Computed values

| crystal | space group | functional | onset of direct absorption at 1 per μm [eV] | calculated onset above band gap [eV] | onset of direct absorption at 10 per μm [eV] | direct absorption at 589 nm [per μm] | efficiency of an ideal solar cell 0.5 μm thick by direct absorption [%] |
|---|---|---|---|---|---|---|---|
| KBiMn2Cl8 | P-1 | r2SCAN+U+rVV10 shifted to the HSE06 gap | 4.14 | 0.09 | 4.48 | 0.00 | 0.0 |